Computed values

LaCo12B6 [R-3m, No. 166] by GGA-PBEsol => density of electronic states g(E) within roughly 0.4 eV on either side of the Fermi level 0.869 states/eV per atom, spin polarisation near the Fermi level -18.35 %, Voigt–Reuss–Hill shear modulus 134.4 GPa, E_Hill 338.6 GPa, elastic tensor component C11 416.4 GPa, elastic tensor component C12 156.5 GPa
Ba2LuBiO6 [Fm-3m] by sX-LDA => calculated energy gap 3.45 eV
ordered HgS0.75Se0.25 [P-4m2, No. 115] by MACE-MPA-0 (machine-learned potential) => cell volume per atom 28.1 A^3/atom
Mg3SeTe2 [P-3m1, No. 164] by DFT-LDA => cell volume per atom 23.8 A^3/atom
Au5In [P2/m, No. 10] by r2SCAN+rVV10 (remark: doubtful: it includes the strain energy of another functional's geometry) => relative total energy (R32 phase taken as zero) 3.31 meV/atom
SrNbS3 [Pm-3m] by rSCAN => calculated energy gap 0.00 eV
Sr2HfPtO6 [C2/m, No. 12] by MACE-MPA-0 (machine-learned potential) => Voigt–Reuss–Hill shear modulus 61.89 GPa, E_Hill 164.3 GPa, ν_VRH 0.328, polycrystalline P-wave velocity 5.481 km/s, transverse wave speed c_T in a polycrystalline solid 2.775 km/s, Θ_D (elastic) 390.7 K
LaO2 [C2/m, No. 12] by HSE (remark: doubtful: it includes the strain energy of another functional's geometry) => formation energy from the elements -3.06 eV atom⁻¹
AgC4N3 [Ima2, No. 46], (010) biaxial strain, ε = -0.8% by r2SCAN+D3(BJ) (remark: doubtful) => m_e* 3.48 m0
C8H32N4O16P4 [I-4], at 1 GPa by r2SCAN+D3(BJ) (remark: doubtful: two programs disagree under rVV10) => direction-averaged hole mass m_h (harmonic mean) 8.237 m0
PbMgLa2O5 [Immm, No. 71] by TASK => direction-averaged hole mass m_h (harmonic mean) 0.996 m0
TiMoMn4 [F-43m, No. 216], under biaxial strain of +1.6% in the (001) plane, other dimensions fixed by MACE-MPA-0 (machine-learned potential) => elastic strain energy 8.062 meV/atom, mean biaxial stress (tension positive) 6.170 GPa
Ni3AuIn2 [P6/mmm, No. 191] by DFT-LDA => lowest zone-centre optic mode frequency (negative when imaginary) 28.82 cm-1
HfFeIr2Co2Al2 [P-4m2, No. 115] by r²SCAN => calculated energy gap 0.00 eV
gamma-Ni2SiO4 by GGA-PBEsol (remark: doubtful) => direction-averaged hole mass m_h (harmonic mean) 1.456 m0
Y4PdAl3 [Pmm2, No. 25] by LAK => density of electronic states g(E) within roughly 0.2 eV on either side of the Fermi level 0.697 states/eV per atom
Sn4Se5S3 [Pm] by PET-MAD-S 1.6+D3(BJ) (machine-learned potential) => Voigt–Reuss–Hill shear modulus 19.89 GPa, E_Hill 50.42 GPa, ν_VRH 0.267
Ti3Pb [Pm-3m, No. 221] by BLYP => density of electronic states g(E) within roughly 0.2 eV on either side of the Fermi level 1.707 states/eV per atom, avg. Fermi velocity v_F 1.712 10⁵ m/s
MgHgZn2Te4 [Amm2, No. 38] by PET-MAD-S 1.6 (machine-learned potential) (remark: without LO-TO splitting) => maximum zone-center phonon frequency (no LO-TO splitting) 275 cm-1
CH4N2Te [P21/c, No. 14] by rVV10 => cell volume per atom 14.5 A^3/atom
K2NaGeOF5 [I4mm], +2.25% biaxial strain in the (110) plane by GW (G0W0@r2SCAN) => calculated lowest direct bandgap 7.195 eV
Co2Rh2NiAg [Amm2, No. 38] by GGA-PBEsol => ρ_calc 10.74 g cm⁻³, mean nearest-neighbour (NN) spacing 2.554 Å, lattice parameter a 3.601 Å, b-axis length 3.758 Å, length of lattice vector c 11.20 Å, Rh-site bond length averaged over the 12 nearest neighbours 2.605 Å
La3Mg4Lu [P4/mmm], +2.25% biaxial strain in the (001) plane, other dimensions held by HSE => density of electronic states g(E) within roughly 0.2 eV on either side of the Fermi level 1.024 states/eV per atom, elastic strain energy 7.578 meV/atom, mean biaxial stress (tension positive) 1.633 GPa
Ba2Ti2SnO8 [C2/m, No. 12] by r2SCAN+rVV10 (remark: doubtful) => m_e* 2.65 m0